Computed values

Al4Se3S (P3m1) by PBE+D3(BJ) → lattice constant a 3.685 angstrom, c lattice constant 16.10 angstrom, density ρ 3.304 g/cm3, mean nearest-neighbour distance 2.419 angstrom, shortest Se–X distance (X in the first shell) 2.441 angstrom, maximum distance from Se to its first-shell neighbors 2.442 angstrom